Calculated properties

- thermal atomic layer deposition of rhodium on Rh(100) from (1,3-butadiene)(cyclopentadienyl)rhodium with O3 as the first co-reactant and H2 as the second, doses: 10 Pa for 2 s then 100 Pa for 10 s then 100 Pa for 10 s, with 5 s purges: a mean-field microkinetic model on RPBE//rev-vdW-DF2 (worse than guessing on published processes) (remark: this model missed its lab check; the precursor already loosens a ligand as it lands; the model has no sink for the precursor's carbon, so any that stays limits growth; no sign that the precursor is stable; saturation is unsure, as dense layers rebuild the surface; near this end, the outcome rests on a by-product's vapour pressure, which is very unsure; near this end, etching may be this functional's error) ALD process window, max. temperature (50–400 °C scanned) 375 °C